Simulation summary

the reaction MoBr4(g) + 10/3 SiH3N(CH3)2(g) → MoSi2(s) + 4/3 SiBr3N(CH3)2(g) + 2 CH3NCH2(g) + 6 H2(g)
functional: ωB97M-V with measured sublimation enthalpies and rev-vdW-DF2's formation energy of the solid
remark: this method missed its lab check
enthalpy of reaction at 298 K: -2.62 eV

Cl diffusion along the coincidence interface of Mo(110) with bcc Ta(110), 9:8 coincidence cell, rotation angle 19.5°, Ta strained by 1.1% and 1.1%
functional: RPBE
remark: the same calculation in r2SCAN missed its lab check; an idealized interface; metastable, as the host can rebuild around the defect; the defect probably lies lower away from the interface; an atom of the conductor has entered the other material
chlorine interstitial or interstitialcy migration barrier in the [-111] direction: 0.54 eV
chlorine interstitial or interstitialcy migration barrier in the [1-12] direction: 0.54 eV

wurtzite AlN [P63mc], Ca on Al's site next to Zr on Al's site, in its lowest form at each charge
functional: HSE
remark: its two charges lie on unlike sites or axes; not checked against measurements
defect level E(+1/0) − E_v, hydrostatic strain with ΔV/V₀ = -1.5%: 0.629 eV
defect level E(+1/0) − E_v, hydrostatic strain with ΔV/V₀ = +1.5%: 0.612 eV
(+1/0) charge transition level above the VBM at -2% biaxial strain in the (001) plane: 0.813 eV
(+1/0) charge transition level above the VBM at +2% biaxial strain in the (001) plane: 0.429 eV
Fermi level above E_V at which the stable charge state changes between +1 and 0, for the lowest-energy defect orientation at -1% strain under uniaxial stress along [100]: 0.669 eV
Fermi level above E_V at which the stable charge state changes between +1 and 0, for the lowest-energy defect orientation at +1% strain under uniaxial stress along [100]: 0.602 eV

ZrSi2 [Cmcm], Zr_i center
functional: r²SCAN
remark: this method missed its lab check on diffusion in compounds; a lower path may exist; the path runs obliquely to this direction
migration energy E_m (∥ c): 0.63 eV

Mo [Im-3m], Ta_Mo + N_i defect complex, supercell of 108 sites, pair distance 1.96 Å, 4 shared host neighbours, N with 5 neighbouring Mo
functional: r²SCAN
remark: not checked against measurements
binding energy of the complex (positive if association is favoured): -0.080 eV

(0001)-oriented hexagonal La2O3 with a hydroxylated surface carrying 10.0 OH sites per nm², C atom (in C3H7AlO; bonded to H, O and 2 C) of the adsorbed product of the step O-H* + O-AlMe(OiPr)* → (O)2Al(OiPr)* + CH4 (earlier: AlMe2(OiPr) monomer binds at O-H and loses Me as CH4), adsorbed at a surface density of 0.83 × 10¹⁴ per cm²
functional: HSE06 ΔSCF on r2SCAN+rVV10 geometries
remark: not checked against measurements; one of several forms of this termination; the surface is metastable, as it has a lower form; the product may have lower forms; a little less sure, as it converged slowly
C 1s binding energy shift relative to C bonded to H, O and 2 C in gas-phase AlMe2(OiPr): -1.32 eV

gaseous pyrimidine
functional: binary-encounter-Bethe (BEB) theory on G0W0 levels//ωB97X-D3(BJ)
remark: not checked against measurements
total electron-impact ionization cross section Q_ion(10 eV): 0.000547 Å²
total electron-impact ionization cross section Q_ion(12 eV): 0.455 Å²
total electron-impact ionization cross section Q_ion(15 eV): 1.61 Å²
total electron-impact ionization cross section Q_ion(20 eV): 4.07 Å²
total electron-impact ionization cross section Q_ion(30 eV): 7.93 Å²
total electron-impact ionization cross section Q_ion(50 eV): 11.4 Å²

amorphous Si52N56H16 (a model of Si-rich SiN:H at 13 at.% H concentration), reaction Si-H + HBr → Si-Br + H2 of one molecule with one Si-H bond, bond with the minimum transition-state energy among those sampled
functional: r2SCAN on r2SCAN+rVV10 geometries
remark: barely checked against measurements; the glass is a bond-switching model; probably about 0.2 eV too low, to judge by coupled cluster on molecules; the molecule may have easier ways to react
E_TS − E(lowest state of the molecule beside the bond): 0.32 eV